DFT results

Compound; Symmetry; Method; Formation energy [eV per atom]
Y₃O; R3̄c; r²SCAN+rVV10; -1.6